Simulation summary

We ran HSE06 + Boltzmann transport with a constant relaxation time on cubic YNi₂ (Fd3̄m) (r2SCAN structure) (remark: the same calculation in r2SCAN missed its lab check on Hall coefficients for a constant mean free path; the mean Hall coefficient's sign depends on the scattering that is assumed) and found that its ordinary low-field Hall coefficient RH at 295 K (negative for electrons) is 1.19 ×10⁻¹⁰ m³/C.

We ran HSE06 + Boltzmann transport with a constant relaxation time on tetragonal LaRu₂Al₂B (P4/mmm) (r2SCAN structure) (remark: the same calculation in r2SCAN missed its lab check on Hall coefficients for a constant mean free path) and found that its ordinary Hall coefficient R0 at 295 K in a weak field parallel to a (negative for electron-like carriers) is 7.20 ×10⁻¹⁰ m³/C, its ordinary Hall coefficient R0 in the low-field limit (T = 295 K, H ∥ c, negative for electrons) is 0.467 ×10⁻¹⁰ m³/C and its direction-averaged ordinary low-field Hall coefficient RH at 295 K (negative for electrons) is 4.96 ×10⁻¹⁰ m³/C.

We ran r²SCAN + Boltzmann transport with a constant mean free path on Chevrel-phase Mo₃S₄ (r2SCAN structure) (remark: this method missed its lab check; the mean Hall coefficient's sign depends on the scattering that is assumed; the bands' parts of the mean Hall coefficient nearly cancel, so unequal scattering could change even its sign) and found that its ordinary Hall coefficient R0 at 295 K in a weak field parallel to a (negative for electron-like carriers) is -2.84 ×10⁻¹⁰ m³/C, its ordinary Hall coefficient R0 in the low-field limit (T = 295 K, H ∥ c, negative for electrons) is 2.16 ×10⁻¹⁰ m³/C and its direction-averaged ordinary low-field Hall coefficient RH at 295 K (negative for electrons) is -1.17 ×10⁻¹⁰ m³/C.

We ran r²SCAN + Boltzmann transport with a constant relaxation time on tetragonal LaGa₆ (P4/nbm) (r2SCAN structure) (remark: this method missed its lab check on Hall coefficients for a constant mean free path; so anisotropic that a polycrystal's value can lie far from the mean) and found that its ordinary Hall coefficient R0 at 295 K in a weak field parallel to a (negative for electron-like carriers) is -12.0 ×10⁻¹⁰ m³/C, its ordinary Hall coefficient R0 in the low-field limit (T = 295 K, H ∥ c, negative for electrons) is -3.14 ×10⁻¹⁰ m³/C and its direction-averaged ordinary low-field Hall coefficient RH at 295 K (negative for electrons) is -9.03 ×10⁻¹⁰ m³/C.

We ran r²SCAN + Boltzmann transport with a constant relaxation time on tetragonal HfCuGe₂ (P4/nmm) (r2SCAN structure) (remark: this method missed its lab check on Hall coefficients for a constant mean free path) and found that its ordinary Hall coefficient R0 at 295 K in a weak field parallel to a (negative for electron-like carriers) is 4.17 ×10⁻¹⁰ m³/C, its ordinary Hall coefficient R0 in the low-field limit (T = 295 K, H ∥ c, negative for electrons) is 0.278 ×10⁻¹⁰ m³/C and its direction-averaged ordinary low-field Hall coefficient RH at 295 K (negative for electrons) is 2.88 ×10⁻¹⁰ m³/C.

When Cs2Cu5Se4 (Cmcm) (r2SCAN structure, axes a < c < b) is calculated with HSE06 + Boltzmann transport with a constant mean free path (remark: the same calculation in r2SCAN missed its lab check; a component's sign depends on the scattering that is assumed; so anisotropic that a polycrystal's value can lie far from the mean; numerically unsure, as it hardly conducts in one direction), the ordinary Hall coefficient R0 at 295 K in a weak field parallel to a (negative for electron-like carriers) is 936 ×10⁻¹⁰ m³/C, the initial slope dρ_H/dB of the ordinary Hall resistivity for B ∥ b at 295 K (negative if electron-like) is 12.9 ×10⁻¹⁰ m³/C, the ordinary Hall coefficient R0 in the low-field limit (T = 295 K, H ∥ c, negative for electrons) is 13.0 ×10⁻¹⁰ m³/C and the direction-averaged ordinary low-field Hall coefficient RH at 295 K (negative for electrons) is 321 ×10⁻¹⁰ m³/C.

We ran r²SCAN + Boltzmann transport with electron-phonon scattering on cubic LiRuGa₂ (Fm3̄m) (remark: this method missed its lab check on Hall coefficients for a constant mean free path) and found that its ordinary low-field Hall coefficient RH at 295 K (negative for electrons) is 0.520 ×10⁻¹⁰ m³/C and its μ_Hall (T = 295 K, e-ph scattering only) is 2.2 cm²/(V s).

We ran LAK + Boltzmann transport with a constant mean free path on cubic Sc₃SnB (Pm3̄m) (r2SCAN structure) (remark: the same calculation in r2SCAN missed its lab check; the mean Hall coefficient's sign depends on the scattering that is assumed) and found that its ordinary low-field Hall coefficient RH at 295 K (negative for electrons) is 3.48 ×10⁻¹⁰ m³/C.